Simulation summary

1. WCo5Pt6 (space group Cmmm): r2SCAN meta-GGA states at Fermi level with spin-orbit coupling 0.52 per eV per atom, cohesive energy with spin-orbit coupling 5.28 eV/atom
2. C5H7N9 (space group Pc): r2SCAN+rVV10 electron effective mass 5.90 electron masses
3. SrPd2Bi3 (space group C2/m): r2SCAN+rVV10 interband ε2 (0.5 eV) 91, interband ε2 (0.75 eV) 62, interband ε2 (1 eV) 43, interband ε2 (1.25 eV) 33, interband ε2 (1.5 eV) 27, interband ε2 (2 eV) 19
4. Pa2BiCs3O9 (space group P-3m1): r2SCAN meta-GGA distance to the next valence band 0.00 eV
5. Co5Ga6 (space group Immm): r2SCAN meta-GGA nearest neighbours (Co–Ga) 2.43 Å
6. SnCrLiF6 (space group P312): r2SCAN+U formation energy -2.85 eV per atom
7. In2CuS3Cl (space group R-3m): r2SCAN meta-GGA mean Bader charge (Cu) 0.56 e, mean Bader charge (In) 1.46 e, mean Bader charge (S) -0.93 e, mean Bader charge (Cl) -0.67 e
8. GaPt3La2 (space group Fmmm): r2SCAN meta-GGA plasma frequency 2.88 eV, rms Fermi velocity 3.61 ×10⁵ m/s, resistivity times mean free path 23.0 ×10⁻¹⁶ Ω m², lowest plasma frequency 2.47 eV, highest plasma frequency 3.15 eV, resistivity times mean free path along best axis 20.9 ×10⁻¹⁶ Ω m²